{"formula": "H-capped Si(111) (one H per first-layer Si) functionalized with 2.6 F per nm² by displacement of H", "case": "recoil ejection of SiF from the surface, kick along the outward normal to the group SiF as a whole, which has 3 Si-Si bonds to the surface and whose Si lies 1.62 Å below the highest atom, 1.15 nm² cell at 0 K, one trajectory after a recoil of 7.678 eV", "xc": "r2SCAN molecular dynamics", "SiF height at 10.3 fs relative to its initial position [Å]": 0.56, "SiF height at 20.8 fs relative to its initial position [Å]": 1.06, "SiF height at 34.3 fs relative to its initial position [Å]": 1.54, "SiF height at 52.3 fs relative to its initial position [Å]": 2.02, "SiF height at 74.8 fs relative to its initial position [Å]": 2.50, "SiF height at 107.8 fs relative to its initial position [Å]": 3.01}